{"formula": "CaBi2S4", "case": "neutral S vacancy (6-fold site) in a sheet, 28-atom cell", "xc": "hybrid DFT (HSE06)", "calculated widest gap near the Fermi level [eV]": 0.934, "calculated gap between filled and empty levels [eV]": 0.265}
{"formula": "ZnCaSi2N4", "sg": "I-4", "case": "neutral missing calcium atom, supercell size: 40 atoms", "xc": "BLYP+D3", "calculated widest gap near the Fermi level [eV]": 2.702, "calculated gap between filled and empty levels [eV]": 0.000}
{"formula": "NiFr2Cl6(110)", "sg": "Fm-3m", "case": "10.9 Å thick film", "xc": "r²SCAN+rVV10", "ionization energy [eV]": 6.9}
{"formula": "Co3Fe2", "sg": "I4/mmm", "case": "substitutional iridium impurity at the cobalt site (8-fold site), 1/15 substitution", "xc": "DFT (PBEsol)", "lattice constant a [Å]": 2.811, "lattice constant c [Å]": 14.04, "mean distance from the doped site to its 8 nearest neighbours [Å]": 2.503, "change in volume per atom [%]": 1.831}
{"formula": "Al2NP", "sg": "Cm", "case": "substitutional germanium impurity at the phosphorus site (site 1 of 2), 1/8 substitution", "xc": "MS1", "remark": "doubtful", "net spin moment of the cell [μB]": 0.411, "largest spin moment on one atom [μB]": 0.109}
{"formula": "Pb3SSe2", "sg": "P-3m1", "xc": "DFT (r2SCAN)", "lattice constant a [Å]": 4.321, "lattice constant c [Å]": 10.58, "density [g/cm³]": 7.878, "mean distance to the nearest neighbour [Å]": 3.043, "shortest distance between two atoms [Å]": 3.005}
{"formula": "PbVAsO6", "sg": "P312", "xc": "hybrid DFT (HSE06)", "remark": "doubtful", "electron effective mass [electron masses]": 1.26}
{"formula": "K4CsH5(010)", "sg": "C2/m", "case": "8.1 Å thick film", "xc": "PET-OMAD-S+D3(BJ) (machine-learned potential)", "surface energy [J/m²]": 0.4}
{"formula": "HfZr2Ru3", "sg": "P4/mmm", "xc": "DFT (r2SCAN)", "lattice constant a [Å]": 3.247, "lattice constant c [Å]": 9.757}
{"formula": "Y4IrIn", "sg": "F-43m", "case": "Ru substituting for Ir, 1 in 4", "xc": "DFT (r2SCAN)", "lattice constant a [Å]": 13.68, "mean distance from the doped site to its 6 nearest neighbours [Å]": 2.820, "change in volume per atom [%]": -0.148}
{"formula": "Bi2Te3-type indium(III) telluride", "case": "substitutional germanium impurity at the tellurium site (6-fold site), 1/21 substitution", "xc": "PBEsol+D3(BJ)", "density of states within about 0.4 eV of the Fermi level [states/eV per atom]": 0.464}
{"formula": "Ga4SrBaO8", "sg": "Imm2", "case": "substitutional tin impurity at the gallium site, 1/8 substitution", "xc": "r²SCAN+rVV10", "net spin moment of the cell [μB]": 1, "largest spin moment on one atom [μB]": 0.159}
{"formula": "ZnV4GeC2", "sg": "P-6m2", "case": "substitutional boron impurity at the carbon site, 1/8 substitution", "xc": "DFT (PBEsol)", "substitution energy [eV]": 0.8}
{"formula": "CuAcTeO6", "sg": "P312", "xc": "DFT (PBEsol)", "bulk modulus [GPa]": 129}
{"formula": "Co6V7(10-11)", "sg": "R-3m", "case": "11.9 Å thick film", "xc": "MACE-MPA-0 (machine-learned potential)", "surface energy [J/m²]": 2.7}
{"formula": "SnGaCo", "sg": "F-43m", "xc": "PBEsol+DMFT", "largest lasting moment of a d shell in the paramagnet [μB]": 0.149, "largest instantaneous moment of a d shell [μB]": 1.337}
{"formula": "Al3InAs3Sb(010)", "sg": "Cm", "case": "8.3 Å thick film", "xc": "HISS", "calculated band gap [eV]": 1.9}
{"formula": "PdPt4Rh3", "sg": "C2/m", "xc": "DFT (r2SCAN)", "lattice constant a [Å]": 5.485, "lattice constant b [Å]": 5.480, "lattice constant c [Å]": 8.259}
{"formula": "ZnCu4Ca2Ge3", "sg": "P-4m2", "xc": "DFT (r2SCAN)", "lattice constant a [Å]": 4.109, "lattice constant c [Å]": 10.11}
{"formula": "In8La2Sr3Ba3", "sg": "I4/mmm", "xc": "WC", "remark": "doubtful: it includes the strain energy of another functional's geometry", "formation energy [eV per atom]": -0.5}
{"formula": "Co2CuTe4", "sg": "I4_1/amd", "case": "neutral tellurium on the copper site, pure-element reservoirs, 28-atom supercell", "xc": "PET-OMat-S (machine-learned potential)", "formation energy [eV]": 2.0}
{"formula": "HfRh4Ga3", "sg": "P4/mmm", "case": "Si substituting for Ga (site 2 of 3), 1 in 12", "xc": "DFT (r2SCAN)", "density of states within about 0.4 eV of the Fermi level [states/eV per atom]": 0.358}
{"formula": "Pt2CoIrLa6", "sg": "R3", "case": "neutral platinum self-interstitial, supercell size: 30 atoms", "xc": "DFT (r2SCAN)", "density of states within about 0.4 eV of the Fermi level [states/eV per atom]": 0.742}
{"formula": "RhTi2C", "sg": "R-3m", "case": "substitutional nitrogen impurity at the carbon site, 1/7 substitution", "xc": "hybrid DFT (HSE06)", "density of states within about 0.4 eV of the Fermi level [states/eV per atom]": 0.440}